Computed values

Crystal & System & Theory & Remark & Result \\
\hline
the gas-phase abstraction ZrF4 + SiH3 → ZrF3 + SiH3F & - & ωB97M-V//ωB97X-D3(BJ) & this method missed its lab check on activation energies & enthalpy of the doublet transition state relative to the separated reactants at 298 K 34.4 kJ mol⁻¹ \\
TaCl5 + SiHCl3 → Ta(SiCl3)Cl4 + HCl (silylation, gas phase) & - & CCSD(T)//ωB97X-D3(BJ) & not checked against measurements; its basis overbinds saddles with such heavy atoms, so the barrier is probably too low & activation enthalpy ΔH‡ at 298 K for the singlet pathway from isolated reactants 150.6 kJ mol⁻¹ \\
gas-phase reaction Ru(EtCp)(dmpd) + H2 → Ru(dmpd)H + EtCpH & dmpd: 2,4-dimethylpentadienyl & CCSD(T)//PBE0-D3(BJ) & not checked against measurements; the saddle lies below the separated products; oxidative addition wasn't searched & one-step enthalpic barrier at 298 K, measured from the isolated reactants 194.3 kJ mol⁻¹ \\
gas-phase reaction Ni(Me-amd)2 + H2O → Ni(OH)(Me-amd) + HMe-amd & Me-amd: N,N'-dimethylacetamidinato & ωB97M(2)//PBE0-D3(BJ) & not checked against measurements; the saddle lies below the separated products; the products need a change of spin; the barrier from the reactants' complex may be much higher & one-step enthalpic barrier at 298 K, measured from the isolated reactants 58.6 kJ mol⁻¹ \\